Calculated properties

AlGaB2P4 (space group P-42m) by GGA-PBE -> electron effective mass m* 0.33 m_0
monoclinic ZnMgGe₂O₆ (space group Cm) by GGA-PBEsol -> electron effective mass m* 0.22 m_0